Computed values

HISS run on Mo2C(10-10) surface (P-31m, trigonal), 18.0 Å slab finished: calculated E_gap = 0.00 eV; vs experimental value: bulk MoC0.5 (alloy, β, hexagonal, P63/mmc): band gap = 0 eV (a metal, no gap)
DFT-HSE06 run on Y2Sc3GaN6(100) surface (C2/m, monoclinic), 6.9 Å slab finished: ionization potential (IP) = 3.42 eV
PBEsol+DMFT run on MnGe2 (Fmmm, orthorhombic) finished: calculated E_gap = 0.00 eV
HSEsol run on Zr2Pt2GaSb(110) surface (I-42d, tetragonal), 8.8 Å slab (remark: doubtful: it includes the strain energy of another functional's geometry) finished: surface energy per unit area = 2.00 J m-2
DFT-HSE06 run on delta-LiAlO2, point defect Zn_Al, substituted fraction x = 1/10 finished: calculated widest band gap in the vicinity of the Fermi level = 6.528 eV, total spin moment ms of the cell = 1 μ_B, largest local magnetic moment (spin contribution) = 0.229 μ_B
PBEsol+DMFT run on Ta2Mo2C3 (C2/m, monoclinic) finished: calculated E_gap = 0.00 eV
DFT (LDA) run on Ba2MgGa4Al3 (C222), Pb substituting for Ga (site 3 of 3), 1 in 12 (remark: doubtful: it includes the strain energy of another functional's geometry) finished: substitution energy = 0.31 eV
DFT-r2SCAN run on Pb5SSe2Te2 (Immm, orthorhombic), neutral point defect Vac_Se, relative to the pure elements, supercell of 30 atoms (remark: doubtful: a reported test of magnetic order or of stability may not show what is said of it) finished: formation energy E_f = 2.56 eV
vdW-DF3-opt2 run on SrPdIn(001) surface (Pnma, orthorhombic), 16.9 Å slab finished: density of states N(E) averaged over approximately EF ± 0.2 eV = 0.604 states/eV per atom
DFT-r2SCAN run on Sc3FeGa3Sn2(10-10) surface (P-62m, hexagonal), 6.0 Å slab finished: density of states N(E) averaged over approximately EF ± 0.2 eV = 0.568 states/eV per atom
BEEF-vdW run on MnAu4Ag(101) surface (P4/mmm, tetragonal), 12.5 Å slab (remark: not the ground state; doubtful: it includes the strain energy of another functional's geometry) finished: surface energy per unit area = 1.03 J m-2
DFT-PBEsol run on TiPt2CuAl2 (P2/m), (110) surface, 11.3 Å film finished: density of states N(E) averaged over approximately EF ± 0.2 eV = 0.473 states/eV per atom
DFT (LDA) run on MoVS2Se2 (P-6m2, hexagonal), point defect Al_Mo, substituted fraction x = 1/4 finished: density of states N(E) averaged over approximately EF ± 0.4 eV = 0.659 states/eV per atom, spin polarization near EF = -8.94 %, total spin moment ms of the cell = 2.288 μ_B, largest local magnetic moment (spin contribution) = 0.539 μ_B
DFT-PBEsol run on Ni2Cu (I4_1/amd, tetragonal) finished: ΔEf = 0.04 eV per atom
DFT-HSE06 run on In3Ga4As2Sb5 (P1, triclinic), neutral point defect Vac_As (next to 3 Ga and 1 In), relative to the pure elements, supercell of 28 atoms (remark: doubtful: it includes the strain energy of another functional's geometry) finished: formation energy E_f = 2.87 eV
PBEsol+D3(BJ) run on AlGa3Se6 (Cm, monoclinic) finished: hole conductivity effective mass (directional harmonic mean) = 0.490 m_0
r2SCAN+SOC run on MgScRhPd(110) surface (F-43m, cubic), 6.7 Å slab finished: density of states N(E) averaged over approximately EF ± 0.2 eV = 0.470 states/eV per atom
DFT-PBEsol run on Ir2InO6 (P-31m, trigonal) (remark: doubtful: the cell's symmetry or starting geometry may have kept it from a lower structure) finished: ΔEf = -0.94 eV per atom
DFT-PBEsol run on Pd5PtGe8 (P2/m) finished: ΔEf = -0.34 eV per atom
PET-OMat-S (machine-learned potential) run on Ba2MoWO6 (Fm-3m) finished: V/N = 14.6 Å³/atom
HSE03 run on VNiGa(11-20) surface (P6_3/mmc, hexagonal), 8.2 Å slab finished: calculated E_gap = 0.00 eV
rMS-RPBEl run on CaYAuAg (F-43m), (110) surface, 10.1 Å film finished: electron work function = 2.83 eV
MACE-MPA-0 (machine-learned potential) run on orthorhombic CaZrO3 (Pnma), Au substituting for Zr, 1 in 8 finished: substitution energy = 10.90 eV
DFT (LDA) run on Cd4Hg2Se5Te (P3m1, trigonal), point defect Ga_Hg (site 2 of 2), substituted fraction x = 1/6 finished: calculated HOMO-LUMO energy gap ΔEHL = 0.000 eV